First-principles data

r²SCAN+rVV10 predicts that hydroxylated monoclinic HfO₂(001) with a bridging OH coverage of 7.6 per nm², in which 1.9 OH per nm² have been replaced by F (1.05 nm² cell) (remark: from a provisional projection) has a mean F-Hf ICOHP for added F bonded to 2 Hf of -3.86 eV and a mean ICOBI per F–Hf bond, added F with 2 Hf neighbors of 0.39.